Formula	Functional	Transition-state Si–F bond length for the bond being broken [Å]	TS imaginary mode frequency with a frozen slab (absolute value) [1/cm]	q_Bader(ads) at the TS [e]	Zero-point energy correction to the forward activation energy [eV]
SiF₂CH₃* decomposition to SiFCH₃* + F* on the Si termination of C49-TiSi₂(021) in the a < c < b cell setting	rev-vdW-DF2	2.02	107	-0.67	-0.04